DFT results

## ZnAuNi₂ (P4/mmm), neutral Vac_Ni, 32-atom cell, from the pure elements
DFT-r2SCAN results
remark: doubtful
defect formation energy: 0.68 eV

## Yb₄As₃ (I-43d), neutral Vac_Yb, 28-atom cell, As-rich
PET-OMat-S (machine-learned potential) results
defect formation energy: -1.38 eV

## InMg₃ (P6₃/mmc), neutral Mg_In, 24-atom cell, In-rich
DFT-PBEsol results
defect formation energy: 0.60 eV

## Cd7Se6Te (R3m), neutral Cd interstitial, 42-atom cell, from the pure elements
WC results
remark: doubtful: it includes the strain energy of another functional's geometry
defect formation energy: 1.74 eV

## AgAu₄La₂Ge₃ (P-4m2), neutral Vac_Ge (5-fold site), 30-atom cell, from the pure elements
r2SCAN-L results
remark: doubtful: it includes the strain energy of another functional's geometry
defect formation energy: 0.08 eV

## Ta₂ZrC₃ (Immm), neutral Vac_C (site 2 of 2), 30-atom cell, from the pure elements
DFT-PBEsol results
defect formation energy: 0.73 eV

## AlZr₂C (R-3m), neutral Vac_Zr, 28-atom cell, from the pure elements
TM results
remark: doubtful: it includes the strain energy of another functional's geometry
defect formation energy: 5.80 eV

## Y5Zn2Bi (I4/mcm), neutral Y vacancy (12-fold site), 32-atom cell, from the pure elements
r2SCAN+D3(BJ)-ATM+SOC results
remark: doubtful: it includes the strain energy of another functional's geometry
defect formation energy: 2.25 eV

## Co₂Ti₅ (C2/c), neutral Coᵢ, 28-atom cell, Co-rich
DFT-r2SCAN results
defect formation energy: 0.22 eV

## SnSi₇C₂Ge₆ (Imm2), neutral Sn_Si (next to 2 C and 2 Ge), 32-atom cell, from the pure elements
DFT-HSE06 results
remark: doubtful: it includes the strain energy of another functional's geometry
defect formation energy: -0.67 eV

## C15 Co₂Zr (Fd-3m), neutral Vac_Zr, 24-atom cell, Co-rich
PET-OMat-S (machine-learned potential) results
defect formation energy: 0.57 eV

## Ti3SiO8 (Cm), neutral Ti interstitial, 36-atom cell, from the pure elements
DFT-PBEsol results
defect formation energy: -0.38 eV